compound	case	functional	remark	result
OH-terminated α-cristobalite SiO₂(101) bearing 4.9 single Si–OH groups per square nanometer	O atom (in C6H19AlHfN3O2; bonded to H and Al; accepting an H bond from O) of the adsorbed product of the step Al-O-H* + Hf(NMe2)4 → Al-O-Hf(NMe2)3* + HNMe2 (earlier: AlMe3 monomer binds at O-H and loses Me as CH4, then H2O replaces the grafted group's Me with OH, releasing CH4 (twice)), at a coverage of 0.61/nm²	PBEsol ΔSCF on r2SCAN+rVV10 geometries	not checked against measurements; the product may have lower forms	core-level O 1s binding-energy shift (relative to O bonded to 2 H in gaseous H2O) -1.95 eV
SiO₂ on the (001) surface of Si₀.₇₅Ge₀.₂₅ constrained in plane to the silicon lattice	O atom (bonded to 2 Si at 1.61 Å with an angle of 158°; 3.4 Å from the defect's centre; 2.2 Å into the amorphous SiO2 from the interface) at interstitial H (charge +1; 4.5 Å into the amorphous SiO2 from the interface) in a stack	HSE06 ΔSCF	atoms' shifts narrowly missed their lab check; one small model of the interface; the alloy is an ordered stand-in	core-level O 1s binding-energy shift (relative to the same atom without the defect) 0.61 eV
amorphous In-Ga-Zn oxide (In:Ga:Zn = 3:1:2)	O atom (of a hydroxyl; neighbours Zn at 2.05 Å (which has 4 O), In at 2.39 Å (4 O), In at 2.64 Å (6 O); H at 0.977 Å; 0.98 Å from the defect) at interstitial H (charge -1; as a hydroxyl; nearest metals Zn at 2.3 Å, Zn at 2.5 Å, In at 2.6 Å, In at 2.6 Å and In at 2.9 Å)	LAK ΔSCF on r2SCAN geometries	a learned potential made the glass; it may ionize in a larger cell; metals trap two of the electrons, and in HSE06 such forms are almost never as stable as charge +1; without the cell's charged background, about 0.2 eV higher per unit of positive charge	core-level O 1s binding-energy shift (relative to its element's mean in the defect-free film) 0.92 eV
a-Al₂O₃ on SnO(001)	O atom (bonded to 4 Sn at 2.19 to 2.25 Å; 2.9 Å into the SnO from the interface) in a stack	HSE06 ΔSCF on HSE06+D3(BJ) geometries	atoms' shifts narrowly missed their lab check; one small model of the interface	core-level O 1s binding-energy shift (relative to the mean line inside the SnO) -0.11 eV